[HSE06] cubic scandium(III) oxide (Ia-3), N_O-Si_Sc: transition level above valence band (+2/+1) = 1.96 eV, transition level below conduction band (+2/+1) = 3.73 eV, transition level above valence band (+1/0) = 2.12 eV, transition level below conduction band (+1/0) = 3.57 eV, transition level above valence band (0/-2) = 5.22 eV, transition level below conduction band (0/-2) = 0.48 eV
[r2SCAN with HSE06 band edges] quartz-type BAsO4 (P3121), interstitial H: transition level above valence band (+1/-1) = 3.99 eV, transition level below conduction band (+1/-1) = 2.57 eV